Computed values

Calculations on the (001) surface of RhNi4Cu4 (space group I4/mmm) (7.0 Å film) with PET-OMat-S (machine-learned potential) yield an E_surf of 2.0 J/m².

With r2SCAN, we obtain for the (11-20) surface of LaNiGe (space group P63/mmc) (8.2 Å film) a calculated E_g of 0.0 eV.

With r2SCAN+D3(BJ), we obtain for Zr3SSe3Te2 (space group P3m1) a lattice constant a of 3.823 Å and a unit cell dimension c of 19.06 Å.

Calculations on monoclinic Al₃CuHf₂NiPdZr (space group Pm) with BEEF-vdW yield a density of states N(E) averaged over approximately E_F ± 0.4 eV of 0.616 states/eV per atom and a mixing energy relative to Zr₃PdNiCuAl₃ and Hf₃PdNiCuAl₃ in the P6̄ structure of -0.607 meV per atom.

With EAM (force field), we obtain for a (001) slab of tetragonal Au₂Ta₃ (space group I4/mmm) (7.6 Å thick film) an E_surf of 0.7 J/m².

Calculations on the (101) surface of Y5NiAu4 (space group P4/mmm) (10.3 Å film) with PBEsol yield a density of states N(E) averaged over approximately E_F ± 0.2 eV of 0.740 states/eV per atom.

Calculations on a neutral Nb-on-Ta antisite in Ta2NbSb (space group P42/mmc) (32-atom cell) with r2SCAN+SOC yield a density of states N(E) averaged over approximately E_F ± 0.4 eV of 0.516 states/eV per atom.

Calculations on a neutral missing Ti atom (15-fold site) in rhombohedral Ni₇Ti₆ (space group R3̄m) (52-atom supercell) with GAM yield a density of states N(E) averaged over approximately E_F ± 0.4 eV of 1.186 states/eV per atom.